Computed values

- Zr2CoNi (P-1, No. 2): DFT (r2SCAN) total magnetic moment per atom 0.00 μB per atom
- Cs2RbTaPo4 (I-42m, No. 121): r²SCAN+rVV10 valence-band separation Ev1 − Ev2 0.00 eV
- Tl2GeS3 (P-1, No. 2): r²SCAN+rVV10 shifted to the HSE06 gap calculated onset energy in excess of the band gap Eg 0.39 eV, direct absorption onset at α = 10 μm⁻¹ 2.91 eV, α_dir(589 nm) 0.00 per μm, limiting efficiency of a 0.5-micrometre-thick solar cell based on the direct absorption spectrum 9.7 %
- SrTiF5 (C2/c, No. 15): hybrid DFT (HSE06) maximum absolute local magnetic moment on Ti (atomic-sphere integration) 0.70 μ_B
- Y3CuGa3Ge2 (P-62m, No. 189): DFT (r2SCAN) (remark: metallic, and in good metals electrons carry most of the heat) Pugh's ductility index (B/G) 1.86, vl 4.75 km/s, transverse wave speed cT 2.66 km/s, mean sound speed 2.96 km/s, Debye characteristic temperature 327 K, amorphous limit of the lattice thermal conductivity 0.77 W/mK
- Sr4YMg5 (P4/mmm, No. 123): DFT (r2SCAN) Sr 4d partial density of states at the Fermi level per eV per Sr atom 0.99, Y 4d partial density of states at the Fermi level per eV per Y atom 1.27
- Sc4SiCBi (Cmcm, No. 63): DFT (r2SCAN) mean interband ε″ (800–2500 nm) 17
- V3GeC2 (P63/mmc, No. 194): DFT (r2SCAN) main component Vzz of the EFG tensor at Ge -18.7 ×10²¹ V/m², ηQ(Ge) 0.01, Ge quadrupolar coupling constant CQ (absolute value) 88.6 MHz, maximum germanium nuclear quadrupole resonance (NQR) frequency 14.8 MHz, main component Vzz of the EFG tensor at C 0.27 ×10²¹ V/m², ηQ(C) 0.05
- FrHF3 (P21/c, No. 14): DFT (r2SCAN) occupation n_1s per H atom 0.3, centroid of the occupied H 1s PDOS (E_VBM = 0) -4.90 eV, occupation n_2p per F atom 5.5, centroid of the occupied F 2p PDOS (E_VBM = 0) -1.69 eV
- CuBr3 (P-1): r²SCAN+rVV10 reflectance at 450 nm 34 %, reflectance at 550 nm 29 %, reflectance at 633 nm 34 %, reflectance at 650 nm 35 %
- Sc4MgC2Sb (P-6m2, No. 187): DFT (r2SCAN) Bader partial charge averaged over Sc sites 1.57 e, Bader partial charge averaged over Mg sites -0.69 e, Bader partial charge averaged over C sites -2.29 e, Bader partial charge averaged over Sb sites -1.01 e
- Mg2Ag8Ga (C2/m, No. 12): DFT (r2SCAN) ε1 at 633 nm -17, imaginary permittivity ε″ at 633 nm 6.9